First-principles data

With r2SCAN meta-GGA, we obtain for Li2YSiN3 (space group #2) a magnetic moment of 0.00 μ_B/atom.